According to DFT (r2SCAN), the (111) surface of LiCa4Ga (space group F-43m) has a surface energy γ of 0.5 J/m².
At the RPBE level, Cu5 Ni5 Y2 (010) (space group Pmmm) (NSP calculation) shows a surface energy γ of 1.4 J/m².
At the DFT (r2SCAN) level, inverse perovskite Ba₃PbO (110) shows a surface energy γ of 0.5 J/m².
According to r2SCAN+rVV10, Pb1 Rh3 S2 Tl1 (01-15) (space group R-3m) has a surface energy γ of 1.1 J/m².
According to DFT (r2SCAN), Co1 La4 O8 (131) (space group Cmmm) has a surface energy γ of 0.8 J/m².
According to r2SCAN+rVV10, Bi1 In1 Te1 (10-13) (space group P-3m1) (remark: perhaps lowered by a distortion) has a surface energy γ of 0.5 J/m².
At the DFT (r2SCAN) level, Mg1 Y3 (0001) (space group P6₃/mmc) shows a surface energy γ of 0.9 J/m².
According to DFT (r2SCAN), Al15 Ca4 (10-11) (space group R-3m) has a surface energy γ of 0.7 J/m².
According to DFT (r2SCAN), Ga2 N1 Ta4 (120) (space group Pbam) has a surface energy γ of 2.4 J/m².
According to DFT (r2SCAN), Ge4 Ni3 Ru1 (111) (space group Pm) (NSP calculation) has a surface energy γ of 1.5 J/m².
According to DFT (PBEsol), the (10-13) surface of Ti2CSb (space group P63/mmc) has a surface energy γ of 1.6 J/m².
According to DFT (r2SCAN), Mo1 Ti3 V1 (12-3) (space group P2₁/m) has a surface energy γ of 2.3 J/m².
According to DFT (r2SCAN), Al1 Sc4 Tl1 (21-30) (space group P-6m2) has a surface energy γ of 1.3 J/m².
At the DFT (r2SCAN) level, Au4 Ca3 (11-20) (space group R-3) shows a surface energy γ of 0.8 J/m².
At the DFT (r2SCAN) level, Hf1 La2 O5 (101) (space group Pnma) shows a surface energy γ of 1.0 J/m².
According to r2SCAN+rVV10, Rh3 Sc1 (110) (space group Pm-3m) has a surface energy γ of 2.6 J/m².
According to DFT (r2SCAN), the (10-11) surface of SnNb2(CP3O12)(PO4)3 (space group R3) (remark: may be polar) has a surface energy γ of 0.7 J/m².
At the RPBE level, the (10-10) surface of LuNi4B (space group P6/mmm) (no spin) shows a surface energy γ of 1.8 J/m².
According to r2SCAN+D4, Ag1 Br3 Hg1 (021) (space group Cmc2₁) has a surface energy γ of 0.2 J/m².
According to DFT-LDA, the (20-1) surface of CaY5 (space group Cm) has a surface energy γ of 1.1 J/m².
At the DFT (r2SCAN) level, the (101) surface of TiNbC2 (space group C2/m) shows a surface energy γ of 1.6 J/m².
At the r2SCAN+rVV10 level, Ga2 Mg2 S2 Se3 (0001) (space group P-3m1) shows a surface energy γ of 0.1 J/m².
At the DFT (r2SCAN) level, B1 Nb1 Ni1 (010) (space group Cmcm) (NSP calculation) shows a surface energy γ of 3.0 J/m².
At the DFT (r2SCAN) level, La3 Ni3 Si7 (102) (space group Amm2) (NSP calculation) shows a surface energy γ of 1.4 J/m².
At the DFT (r2SCAN) level, Hf1 N1 Zr4 (21-30) (space group P6₃/mmc) shows a surface energy γ of 1.9 J/m².
According to DFT (r2SCAN), the (001) surface of FeB-type TiSi (space group Pnma) has a surface energy γ of 2.0 J/m².
According to DFT (r2SCAN), Heusler Au₂ZrIn (110) has a surface energy γ of 1.1 J/m².
At the r2SCAN+rVV10 level, the (10-1) surface of InSb3Se6 (space group P21/m) shows a surface energy γ of 0.3 J/m².
At the r2SCAN+D4 level, the (001) surface of TaS5 (space group P21/m) shows a surface energy γ of 0.1 J/m².
At the r2SCAN+rVV10 level, the (100) surface of Cu2GeSe2S (space group Cmc21) shows a surface energy γ of 0.3 J/m².
According to DFT (r2SCAN), Al1 Co2 Tb2 (011) (space group Immm) has a surface energy γ of 1.4 J/m².
According to DFT (r2SCAN), C1 Si1 Ta2 (10-11) (space group P6₃/mmc) has a surface energy γ of 2.4 J/m².